Computed values

Within r2SCAN, WRhPdPt (P4mm) is found to have a number of electrons in occupied 5d states per Pt atom of 8.9 and a normalized first moment of the occupied Pt 5d projected density of states about E_F of -4.00 eV.